Computed values

crystal & space group & case & functional & remark & result \\
\hline
ZrSi$_{2}$ (zirconium disilicide) & #63 & isolated [100] nanowire with a diameter of 0.59 nm, made, 6 atoms per repeat, as Zr2Si4 & RPBE on rescaled r2SCAN geometries & - & highest atom-resolved magnetic moment 0.10 μ_B; minimum local magnetic moment (negative if antiparallel to the largest) 0.00 μ_B; net magnetic moment per 6-atom cell (sum of atomic moments) 0.30 μ_B \\
Nb$_{3}$Al (triniobium aluminide) & #223 & isolated [111] nanowire with a diameter of 0.63 nm, made, 16 atoms per repeat, as Al4Nb12 & RPBE on rescaled r2SCAN geometries & partly reconstructed from the ideal cut; functionals differ widely on its moments; its moments gain little, and may vanish with more k-points & highest atom-resolved magnetic moment 0.00 μ_B \\
Ni (nickel) & #225 & isolated 0.52 nm thick (100) slab, 3 atomic layers & r2SCAN on rescaled PBEsol geometries & - & highest atom-resolved magnetic moment 0.80 μ_B; minimum local magnetic moment (negative if antiparallel to the largest) 0.73 μ_B; net magnetic moment per 3-atom cell (sum of atomic moments) 2.33 μ_B \\